Q: What does DFT-r2SCAN give for SiC₇ (P-43m, no. 215)?
A: The shear modulus G is 355 GPa and the modulus of elasticity is 795 GPa.

Task: estimate the r2SCAN+rVV10 result for PbAs₂Te₄ (P2₁/m, no. 11).
Answer: net magnetic moment μ 0.00 μB/atom

Task: estimate the DFT-r2SCAN result for the (001) facet of RuBe₃ (I4/mmm, no. 139).
Answer: γ_surf 2.54 J m⁻²

Q: What does Boltzmann equation in PET-MAD, on a structure that the potential relaxed and DFT didn't give for AlTe (P63/mmc) (temperature: 300, grain: 50)?
A: The directionally averaged lattice contribution to the thermal conductivity at 300 K (MLFF + BTE) is 20.10 W m-1 K-1, the lattice thermal conductivity along the most conductive direction at 300 K from the Boltzmann transport equation with a machine-learned potential is 29.38 W m-1 K-1, the Boltzmann-transport lattice thermal conductivity κ_l along the poorest-conducting direction at 300 K from a machine-learned force field is 1.54 W m-1 K-1, the κ_L anisotropy (max/min) at 300 K from the phonon BTE with an ML potential is 19.07, the isotopically pure mean κ_L at 300 K (MLIP, BTE) is 22.50 W m-1 K-1 and the average phonon broadening relative to mode frequency at 300 K from the BTE with a machine-learning force field is 0.61 %.

Q: What does DFT-r2SCAN give for BeAl2CSe2 (I-4m2) (temperature: 300)?
A: The phonon thermal conductivity κ_ph in the direction where it is highest, from the Boltzmann equation with r2SCAN at 300 K is 58.46 W m-1 K-1, the average LTC at 300 K excluding isotope scattering, from r2SCAN Boltzmann transport calculations is 58.09 W m-1 K-1, the r2SCAN BTE 4ph share of heat-carrying phonon scattering at T = 300 K is 4.2 %, the phonon MFP at 50% of cumulative κ_L at 300 K from the Boltzmann transport equation with r2SCAN is 153.7 nm, the a-axis lattice thermal conductivity at 300 K (r2SCAN, phonon BTE) is 58.46 W m-1 K-1 and the κ_ph(300 K) parallel to b from the Peierls–Boltzmann equation at the r²SCAN level is 58.46 W m-1 K-1.

In the lab, Sb2S3 (amorphous, orange) shows a formation enthalpy of -147.3 kJ/mol (298 K).
Q: What does rev-vdW-DF2 give for Sb2S3 (R-3m)?
A: The ΔH_f is -0.27 eV per atom.

Q: What does DFT-r2SCAN give for Na₂PtAl₃O₆ (R-3m, no. 166)?
A: The net magnetic moment μ is 0.00 μB/atom.

Experiment gives AgI (β, P63mc) a shear modulus of 4.4 GPa and a Young's modulus of 12 GPa.
Task: estimate the r2SCAN+D4 result for AgI (P3221).
Answer: shear modulus G 8 GPa and modulus of elasticity 20 GPa

Task: estimate the DFT-HSE06 result for NaMo₃Tc₃Te₃Se₅ (R3, no. 146).
Answer: calculated band-gap energy 1.48 eV

Q: What does DFT-HSE06 give for Cs₂PtC₁₈H₁₈Cl₆ (P-3m1, no. 164)?
A: The calculated smallest direct gap is 1.75 eV and the calculated SOC-corrected band gap is 1.48 eV.

Task: estimate the r2SCANh result for BeTaNF₄ (P4/nmm, no. 129).
Answer: calculated band-gap energy 3.08 eV

Task: estimate the r2SCAN, averaged at 300 K, over all directions result for Ge2Si2IBr (P2/m).
Answer: average hole effective mass 0.45 m₀

Q: What does DFT-r2SCAN give for the (103) facet of MgZn₃Se₄ (I-42m, no. 121)?
A: The γ_surf is 0.57 J m⁻².

Q: What does r2SCAN+rVV10 give for (ClF2)(PF6) (C2/c)?
A: The crystallographic density D_x is 2.80 g cm⁻³, the formation energy ΔE_cp relative to the most competing phases is -6 meV/atom and the cohesive energy E_c is 3.19 eV per atom.

Task: estimate the a thermal average over PBEsol's bands (fitted to HSE06's, with spin-orbit coupling) result for Cd₂Si₂AsP₃ (C2, no. 5) (carriers: holes).
Answer: hole conductivity effective mass (HSE06 bands) 0.389 m₀

Task: estimate the r2SCAN+U result for the (001) surface of MnRh2O4 (P2/m) (remark: may be polar).
Answer: γ_surf 1.36 J m⁻²

Task: estimate the DFT-r2SCAN result for CaSe₂ (Pa-3, no. 205).
Answer: ΔH_f -1.46 eV per atom

Q: What does DFT-r2SCAN give for BeAl₂SiO₆ (P2₁/c, no. 14)?
A: The phonon thermal conductivity κ_ph in the direction where it is highest, from the Boltzmann equation with r2SCAN at 300 K is 33.14 W m-1 K-1.

Task: estimate the Boltzmann equation in r2SCAN result for BaEr₂PtO₅ (Pnma, no. 62) (temperature: 300).
Answer: average κ_L (r2SCAN, 300 K) 1.72 W m-1 K-1, lattice thermal conductivity along the least conductive direction at 300 K (BTE, r2SCAN) 1.44 W m-1 K-1, anisotropy factor κ_lat(max)/κ_lat(min) at T = 300 K from the BTE with the r2SCAN meta-GGA 1.40, mean fractional phonon linewidth ⟨Γ/ω⟩ at T = 300 K from r²SCAN 3.6 % and Wigner coherence term as a fraction of the total lattice thermal conductivity at 300 K (r2SCAN, Boltzmann transport) 28.00 %

Task: estimate the DFT-r2SCAN result for the (010) surface of Ir2Sb5As (C2/m).
Answer: γ_surf 0.96 J m⁻²

Q: What does Boltzmann equation in r2SCAN give for SrBe3O4 (P-62c) (temperature: 300)?
A: The average κ_L (r2SCAN, 300 K) is 9.2 W m-1 K-1, the lattice thermal conductivity along the least conductive direction at 300 K (BTE, r2SCAN) is 8.90 W m-1 K-1, the anisotropy factor κ_lat(max)/κ_lat(min) at T = 300 K from the BTE with the r2SCAN meta-GGA is 1.05, the mean fractional phonon linewidth at T = 300 K from r²SCAN Boltzmann transport calculations is 1.80 % and the Wigner coherence term as a fraction of the total lattice thermal conductivity at 300 K (r2SCAN, Boltzmann transport) is 5.00 %.

Q: What does DD-r2SCANH give for Sc2TiO5 (Cmc21)?
A: The DD-r2SCANH minimum direct gap minus fundamental gap is 0.04 eV.

Task: estimate the DFT-r2SCAN result for PbTeO₄ (P2₁/c, no. 14).
Answer: net magnetic moment μ 0.00 μB/atom

Task: estimate the DFT-r2SCAN result for Sc2TiN3 (C2/m).
Answer: crystallographic density D_x 4.66 g cm⁻³, formation energy ΔE_cp relative to the most competing phases 5 meV/atom and D(E_F) 0.24 per eV per atom